DFT results

compound; space group; system; functional; remark; result
trigonal BaSnV2O8; P-3m1; in the BaTiV2O8 lattice; DFT-PBEsol; -; "Voigt–Reuss–Hill shear modulus 26.58 GPa; VRH-averaged elastic modulus E 72.79 GPa; C11 149.3 GPa; C12 89.09 GPa; C13 59.66 GPa"
monoclinic C10H8N2S2; P2_1/c; 0.5 GPa; LC-ωPBE; -; computed direct band gap 8.783 eV
cubic SrSiCl6; Fm-3m; -; PBEsol+D3; doubtful; directionally averaged hole effective mass (harmonic mean) 2.210 m_e
trigonal Nb2C; P-3m1; ε_biax = +2% in the (11-20) plane; DFT (r2SCAN); -; volume per atom 14.5 Å^3/atom
hexagonal HfMnGaC; P-6m2; -; WC; doubtful: it includes the strain energy of another functional's geometry; E_form -0.40 eV/atom
rhombohedral HgAl4As4Se; R3m; in the HgGa4As4Se lattice; DFT (r2SCAN); -; electron effective mass m* 0.13 m_e
Ti5WZn2; I4/mmm; -; DFT-PBEsol; -; volume per atom 15.5 Å^3/atom
tetragonal CsAgBr2; P4/nmm; -; PBEsol+D3(BJ); -; electron effective mass m* 0.25 m_e